Simulation summary

With r²SCAN, we obtain for Zr4CuInC2 in P-6m2 a mean Bader charge (Zr) of 1.63 e, a mean Bader charge (Cu) of -1.21 e, a mean Bader charge (In) of -0.97 e and a mean Bader charge (C) of -2.17 e.
With r²SCAN+U, we obtain for KBe2MoF8 in R-3 a mean Bader charge (K) of 0.92 e, a mean Bader charge (Be) of 1.78 e, a mean Bader charge (Mo) of 2.23 e and a mean Bader charge (F) of -0.84 e.
With r²SCAN, we obtain for Ta4Ni5Sn5 in I-4 a mean Bader charge (Ta) of 1.24 e, a mean Bader charge (Ni) of -1.02 e and a mean Bader charge (Sn) of 0.03 e.
With r²SCAN+rVV10, we obtain for C14H12F2N6O2S in P-1 a mean Bader charge (C) of 0.44 e, a mean Bader charge (H) of 0.14 e, a mean Bader charge (O) of -1.37 e, a mean Bader charge (N) of -1.15 e, a mean Bader charge (S) of 3.26 e and a mean Bader charge (F) of -0.69 e.
Calculations on Sr5Zn2Sn in I4/mcm with r²SCAN yield a mean Bader charge (Sr) of 1.19 e, a mean Bader charge (Zn) of -1.59 e and a mean Bader charge (Sn) of -2.71 e.
With r²SCAN, we obtain for thallium(III) arsenate in Cmcm a mean Bader charge (Tl) of 1.79 e, a mean Bader charge (As) of 2.82 e and a mean Bader charge (O) of -1.15 e.
Calculations on Ti2NbIn in P4/mmm with r²SCAN yield a mean Bader charge (Ti) of 0.85 e, a mean Bader charge (Nb) of -0.73 e and a mean Bader charge (In) of -0.96 e.
Calculations on Mg2Zr in C2/m with r²SCAN yield a mean Bader charge (Mg) of 0.62 e and a mean Bader charge (Zr) of -1.23 e.
Calculations on K2Li2HfS4 in C2/m with r²SCAN yield a mean Bader charge (K) of 0.82 e, a mean Bader charge (Li) of 0.87 e, a mean Bader charge (Hf) of 2.28 e and a mean Bader charge (S) of -1.41 e.
Calculations on TaMnSi in Pnma with r²SCAN yield a mean Bader charge (Ta) of 1.08 e, a mean Bader charge (Mn) of 0.07 e and a mean Bader charge (Si) of -1.15 e.
With r²SCAN+rVV10, we obtain for C6H5N3O2 in P212121 a mean Bader charge (C) of 0.34 e, a mean Bader charge (H) of 0.16 e, a mean Bader charge (O) of -0.58 e and a mean Bader charge (N) of -0.56 e.
With r²SCAN+rVV10, we obtain for Pb2Se5 in P1 a mean Bader charge (Pb) of 0.98 e and a mean Bader charge (Se) of -0.39 e.
With r²SCAN, we obtain for SrCu2Al9 in I41/amd a mean Bader charge (Sr) of 1.30 e, a mean Bader charge (Cu) of -1.68 e and a mean Bader charge (Al) of 0.23 e.
With r²SCAN, we obtain for La2HfIn9 in P4/mmm a mean Bader charge (La) of 1.22 e, a mean Bader charge (Hf) of 1.08 e and a mean Bader charge (In) of -0.39 e.
With r²SCAN, we obtain for NH4ScAs2O7 in P21/c a mean Bader charge (N) of -1.18 e, a mean Bader charge (H) of 0.51 e, a mean Bader charge (Sc) of 2.21 e, a mean Bader charge (As) of 2.86 e and a mean Bader charge (O) of -1.25 e.
Calculations on C9H18Cl4N3O2P3 in P-1 with r²SCAN+rVV10 yield a mean Bader charge (C) of 0.10 e, a mean Bader charge (H) of 0.02 e, a mean Bader charge (P) of 3.48 e, a mean Bader charge (O) of -1.37 e, a mean Bader charge (N) of -2.13 e and a mean Bader charge (Cl) of -0.63 e.